Simulation summary

| crystal | case | theory | remark | result |
|---|---|---|---|---|
| one Cr atom on free-standing graphene with a trivacancy | - | rev-vdW-DF2 on r2SCAN+rVV10 geometries | the same calculation in r2SCAN+rVV10 missed its lab check | binding energy (at its deepest site, against the free atom, positive if bound) 6.01 eV; energy relative to an adatom on the pristine sheet (at its deepest site) -5.60 eV |
| 4-layer stack of H-MoTe2 in AbA BcB AbA BaB stacking | stacking order: bottom → top, anions: uppercase | HSE06 on r2SCAN+rVV10 geometries | not checked against measurements | share of the conduction band minimum on layer 1 from the bottom 9 %; share of the conduction band minimum on layer 2 from the bottom 22 %; share of the conduction band minimum on layer 3 from the bottom 44 %; share of the conduction band minimum on layer 4 from the bottom 24 % |
| the reaction CH3CHCCCH2* → CH3CCCCH2* + H* on Ru/Si-terminated CsCl-type RuSi(110) | - | r2SCAN+rVV10//rev-vdW-DF2 | not checked against measurements | reaction energy (each species adsorbed separately) 0.97 eV |
| SiOCH, modeled as methylated amorphous SiO2 with 2.8 Si-CH3 and 1.4 OH per nm² | bis(ethylcyclopentadienyl)ruthenium adsorbed on a full inhibitor layer of butylphosphonic acid (bound by BuPO3H2 + OH* → PC4H10O3* + H2O; 0.7 per nm²), lateral cell area: 1.45 nm² | transition-state theory on ωB97M-V//r2SCAN+rVV10 | not checked against measurements; one patch of a glass that a learned potential made; the slab may have a lower form; with estimated vibrations | Arrhenius activation energy of molecular desorption (250 °C) 0.85 eV; log10 of the rate constant of molecular desorption in s⁻¹ (150 °C) 8.1; log10 of the rate constant of molecular desorption in s⁻¹ (250 °C) 10.0; log10 of the rate constant of molecular desorption in s⁻¹ (350 °C) 11.3 |
| wet-etch step in which HF in water breaks the Ge-Si bond of the SiGe cluster model GeH(SiH3)F-SiH3 | 3 extra explicit H2O, [etchant] = 1 M, associative pathway | ωB97M-V/C-PCM//B3LYP-D4 | this method missed its lab check | Gibbs energy of the reactant complex relative to the separated reactants (25 °C) 22.4 kJ/mol; Gibbs energy of the intermediate relative to the separated reactants (adduct, 25 °C) 51.3 kJ/mol; Gibbs energy of the second transition state relative to the separated reactants (Ge-Si breaks and H transfer, 25 °C) 165.1 kJ/mol; Gibbs energy of the product complex relative to the separated reactants (25 °C) -6.3 kJ/mol |
| gas-phase dissociative ionization e⁻ + Ru(CO)3(tBu-dad) → Ru(CO)2(tBu-dad)⁺ + CO + 2 e⁻ | tBu-dad: 1,4-di-tert-butyl-1,4-diazabutadiene | r2SCAN-D4//ωB97X-D3(BJ) | not checked against measurements | thermochemical threshold energy at 0 K 7.75 eV |
| Ti(C2H5)F3 adsorbed on the Al-terminated (110) surface of γ-TiAl | - | rev-vdW-DF2 | - | longest Ti-F bond length within the adsorbate 2.05 Å |
| Mo(110) (clean surface) | O atom (bonded to C and Si, and to Mo of the surface; one of 2 alike) of intact adsorbed Si(OEt)4, at a coverage of 0.89/nm² | r2SCAN ΔSCF on r2SCAN+rVV10 geometries | not checked against measurements; partly dissociated, with a bond stretched by over 18% | core-level O 1s binding-energy shift (relative to O bonded to C and Si in gaseous Si(OEt)4, after adding the adsorbate-free surface's work function) -0.94 eV; initial-state part of the O 1s shift (relative to O bonded to C and Si in gaseous Si(OEt)4, after adding the adsorbate-free surface's work function) 1.84 eV; final-state (screening) part of the O 1s shift (relative to O bonded to C and Si in gaseous Si(OEt)4, after adding the adsorbate-free surface's work function) -2.78 eV |